| compound | case | theory | remark | final-state contribution to the O 1s core-level shift relative to the substrate peak [eV] |
|---|---|---|---|---|
| hydroxyl-covered wurtzite-type ZnO(0001) bearing 5.6 bridge-bonded OH groups per square nanometer | surface O atom (bonded to H and Zn; accepting 2 H bonds from O; 0.6 Å above the adsorbate-free surface's top heavy atom) beside intact adsorbed H2O, adsorption density 0.92 nm⁻² | r2SCAN ΔSCF on r2SCAN+rVV10 geometries | the slab has an unscreened polarization field; a bond of the surface opens | 1.35 |